{"compound": "tetragonal Rh-Ni compound Rh5Ni4", "space_group": "#139", "method": "HSE06", "net moment [μB/atom]": 1.04}
{"compound": "zircon-type YCrO4", "system": "(110) facet, 10.0 Å slab", "method": "r²SCAN", "net moment [μB/atom]": 0.17}
{"compound": "tetragonal Ti-W-Cr compound Ti2WCr3", "space_group": "#123", "method": "GGA-PBEsol", "net moment [μB/atom]": 0.12}
{"compound": "tetragonal ScFeCo2C (scandium iron cobalt carbide)", "space_group": "#123", "method": "LAK", "net moment [μB/atom]": 0.95}
{"compound": "tetragonal Fe-Co-Ni compound FeCo4Ni4", "space_group": "#139", "method": "r²SCAN", "net moment [μB/atom]": 1.43}
{"compound": "tetragonal Hf-Fe-Co-Zn compound Hf8FeCoZn2", "space_group": "#139", "method": "HSE06", "net moment [μB/atom]": 0.13}
{"compound": "tetragonal VNbO4 (vanadium niobium oxide)", "space_group": "#113", "system": "(100) facet, 9.4 Å slab", "method": "vdW-DF", "net moment [μB/atom]": 0.33}
{"compound": "tetragonal Nb-Co-In compound Nb2Co2In", "space_group": "#127", "system": "(100) facet, 3.5 Å slab", "method": "HSE06", "net moment [μB/atom]": 0.64}
{"compound": "monoclinic Fe-Pt-Ni compound FePt2Ni6", "space_group": "#12", "method": "LDA", "net moment [μB/atom]": 0.74}
{"compound": "Ru-Co compound Ru2Co3", "system": "(100) film, slab thickness ca. 11 Å, Miller indices {211} in the underlying cubic lattice, Cu substitution at the outermost Ru positions", "method": "HSE06", "net moment [μB/atom]": 1.55}
{"compound": "Co4Pt3Mn2", "space_group": "C2/m", "method": "GGA-PBEsol", "net moment [μB/atom]": 1.48}
{"compound": "triclinic Cu3Nb2O8 (copper niobium oxide)", "space_group": "#2", "system": "(001) facet, 5.8 Å slab", "method": "r²SCAN+D3(BJ)", "remark": "not the ground state", "net moment [μB/atom]": 0.23}
{"compound": "WTi2O6", "space_group": "P-31m", "system": "(10-10) surface, 4.3 Å film", "method": "r²SCAN", "net moment [μB/atom]": 0.22}
{"compound": "hexagonal MnBr2 (manganese bromide)", "space_group": "#186", "system": "sheet, 2-layer slab", "method": "rev-vdW-DF2", "net moment [μB/atom]": 1.67}
{"compound": "double perovskite Y2CoMnO6", "system": "(010) facet, 11.1 Å slab", "method": "HSE12s", "net moment [μB/atom]": 0.60}
{"compound": "orthorhombic W-Co-Pt compound WCoPt", "space_group": "#44", "system": "(010) facet, 9.2 Å slab", "method": "HSE06", "net moment [μB/atom]": 0.62}
{"compound": "RhCo", "space_group": "P2/m", "system": "(001) surface, 18.9 Å film", "method": "LDA", "net moment [μB/atom]": 0.93}
{"compound": "tetragonal UCoP2 (uranium cobalt phosphide)", "space_group": "#129", "system": "(100) facet, 7.3 Å slab", "method": "optB86b-vdW", "net moment [μB/atom]": 0.27}
{"compound": "cubic Cr4SnS8 (chromium tin sulfide)", "space_group": "#216", "system": "(001) facet, 10.0 Å slab", "method": "r²SCAN", "net moment [μB/atom]": 0.92}
{"compound": "tetragonal As1 Np1 S1", "space_group": "#129", "method": "PBEsol+D3(BJ)", "net moment [μB/atom]": 1.21}
{"compound": "BaSrCu6O8", "space_group": "Immm", "method": "r²SCAN+D4", "net moment [μB/atom]": 0.12}
{"compound": "monoclinic TiMnO4 (titanium manganese oxide)", "space_group": "#13", "method": "HSE06", "remark": "not the ground state", "net moment [μB/atom]": 0.50}
{"compound": "tetragonal B2 C1 Co2 Tm1", "space_group": "#139", "system": "(100) facet, 6.9 Å slab", "method": "GGA-PBEsol", "net moment [μB/atom]": 0.39}
{"compound": "tetragonal Nb-V-Mn compound Nb4VMn5", "space_group": "#123", "system": "(110) facet, 8.5 Å slab", "method": "r²SCAN+rVV10", "remark": "doubtful", "net moment [μB/atom]": 0.53}